Computed values

| Crystal | Space group | Case | Functional | Result |
|---|---|---|---|---|
| ScInSiGeO7 | P1 | - | r2SCAN meta-GGA | longest Ge bond length in the first coordination shell 1.754 angstrom |
| PtNi3Ge4 | Pmc21 | +1.5% uniaxial strain along [100] | DFT-LDA | longest Ge bond length in the first coordination shell 2.957 angstrom; mean lateral strain ε_lat -0.574 % |
| ordered MgGe0.5Si0.5N2 | Pc | +0.75% axial strain in the [001] direction | DFT (PBE) | longest Ge bond length in the first coordination shell 1.883 angstrom; mean lateral strain ε_lat -0.194 % |
| GeSi5 | Imm2 | - | DFT (PBEsol) | longest Ge bond length in the first coordination shell 2.400 angstrom |
| GeS2 | Ibam | - | r²SCAN+D3(BJ) | longest Ge bond length in the first coordination shell 2.227 angstrom |
| Ge2BiSbTeSe4 | Cm | -3.6% biaxial strain in the (100) plane | DFT (PBE) | longest Ge bond length in the first coordination shell 2.846 angstrom; out-of-plane strain normal to (100) 3.509 % |
| GeHf2O6 | C222 | biaxial ε∥ = +0.5%, (100) plane | DFT (PBE) | longest Ge bond length in the first coordination shell 1.758 angstrom; out-of-plane strain normal to (100) -0.685 % |
| GeSc2SeTe3 | Imm2 | -0.75% uniaxial strain along [001] | DFT (PBEsol) | longest Ge bond length in the first coordination shell 3.070 angstrom; mean lateral strain ε_lat 0.084 % |
| Si2GeO6 | C222 | - | DFT (PBEsol) | longest Ge bond length in the first coordination shell 1.731 angstrom |
| Ti4Nb4Si5Ge3 | Pm | -1.5% uniaxial strain along [100] | DFT (PBEsol) | longest Ge bond length in the first coordination shell 3.112 angstrom; mean lateral strain ε_lat 0.640 % |
| SnSi2Ge3 | C222 | biaxial ε∥ = -2%, (001) plane | DFT (PBEsol) | longest Ge bond length in the first coordination shell 2.578 angstrom; out-of-plane strain normal to (001) 1.631 % |
| orthorhombic GeSe | - | - | rVV10 | longest Ge bond length in the first coordination shell 2.640 angstrom |